Within r2SCAN, Zr₅BC₄ (I4/m, #87) is found to have a V/N of 13.4 Å3/atom.

GeSiB₅ (C2, #5) was studied in r2SCAN+rVV10, where its rigidity modulus equals 144 GPa and its Young's modulus (Y) equals 333 GPa.

Within r2SCAN+rVV10, Cu₁₁CoIn₄S₁₆ (P4̄m2, #115) is found to have a rigidity modulus of 22 GPa and a Young's modulus (Y) of 62 GPa.

Bi₂GeTe₄ (R3̄m, #166) was studied in HSE06 with spin-orbit coupling, where its E_inv (HSE06, negative for inverted bands) equals -0.35 eV.